crystal & symmetry & case & experimental value & theory & remark & result \\
\hline
Cd2Pb2SeTe3 & Amm2 & - & - & BLYP & - & computed minimum vertical band gap 1.031 eV \\
Zn$_2$PN$_3$ & Cmce & - & - & PBEsol+D3(BJ) & - & computed minimum vertical band gap 1.574 eV \\
ordered CuScSeTe$_{0.5}$S$_{0.5}$ & P1 & - & - & PBEsol & - & computed minimum vertical band gap 0.416 eV \\
C$_2$H$_8$ClNOGe & P$\bar{1}$ & - & - & evGW0@PBEsol & - & computed minimum vertical band gap 7.043 eV \\
C$_3$H$_{12}$AlN & R3m & - & - & GW (G₀W₀@HSE06) & - & computed minimum vertical band gap 9.243 eV \\
Co$_3$Sb & Pm$\bar{3}$m & - & - & HSE06 & doubtful & computed minimum vertical band gap 1.284 eV \\
AlLuH$_6$ & R$\bar{3}$m & - & - & HSE06 & - & computed minimum vertical band gap 3.854 eV; hole effective mass (harmonic mean over directions) 0.439 m₀ \\
stannite CCdTS & - & [110] axis strained uniaxially by +1% & unstrained Cu2CdSnS4 (tetragonal, I-42m): band gap 1.39 eV & HSE06 & - & computed minimum vertical band gap 1.203 eV; elastic strain energy 0.486 meV per atom; uniaxial stress (tension positive) 0.774 GPa \\
GeH4 & C2/c & - & - & LDA & - & computed minimum vertical band gap 1.403 eV \\
PdCs$_2$S$_2$ & Cmc2$_1$ & -3.6% biaxial (100) strain at constant perpendicular cell length & - & HSE06 & - & computed minimum vertical band gap 2.523 eV; direction-averaged in-plane stress σ$_{ip}$ (positive for tension) -3.060 GPa \\
PbGe$_3$O$_8$ & C2/m & +1.6% axial strain along [010] at fixed cross-section & - & HSE06@PBE & - & computed minimum vertical band gap 1.795 eV \\
ordered In$_{0.25}$Ga$_{0.75}$P$_{0.75}$Sb$_{0.25}$ & P3m1 & - & - & r2SCAN0 & doubtful & computed minimum vertical band gap 0.859 eV \\
chlorine (Cl) & Cmce & - & - & HSE06+D3 & - & computed minimum vertical band gap 4.379 eV \\
ordered GaP$_{0.4}$As$_{0.2}$Sb$_{0.4}$ & I$\bar{4}$m2 & - & - & HSE06 & - & computed minimum vertical band gap 1.049 eV \\
ordered Ga$_{0.75}$Al$_{0.25}$Se$_{0.625}$S$_{0.375}$ & P3m1 & external pressure of 3 GPa & - & rev-vdW-DF2 & - & computed minimum vertical band gap 1.290 eV \\
CuGaSnSe4 & I-4 & - & - & v2-sregTM & - & computed minimum vertical band gap 0.848 eV \\